Simulation summary

Crystal; Case; Theory; Remark; Harmonic wavenumber (intensity-weighted mean) [cm-1]
amorphous SiO2 with 4.1 OH per nm²; band of the O-H stretch of OH bonded to Si (2 modes per cell) at the reacting site before the step O-H* + SiMe3(OMe) → O-SiMe2(OMe)* + CH4, 1.5 nm² cell; PBEsol; "such values missed their lab check in r2SCAN+rVV10; one small patch, and a learned potential made the glass"; 3740